DFT results

transition-state theory on r2SCAN+rVV10 (no better than guessing on published processes) gives the initial uptake of bis(cyclopentadienyl)ruthenium after the inhibitor butylphosphonic acid (100 Pa; a layer with a one-molecule gap in each cell wherever it stays) on bare TiN(100) versus amorphous SiO2 with 4.1 OH per nm² (precursor at 10 Pa) (remark: this method missed its lab check on sticking probabilities; first steps on ideal surfaces, not a film's selectivity; one patch of a glass that a learned potential made; the slab has a lower form; this approach missed its lab check on selectivity; uptake on TiN(100) may be too low) a log10(rate on TiN(100) / rate on SiO2) at 150 °C of -10.3, a log10(rate on TiN(100) / rate on SiO2) at 250 °C of -8.1 and a log10(rate on TiN(100) / rate on SiO2) at 350 °C of -6.6.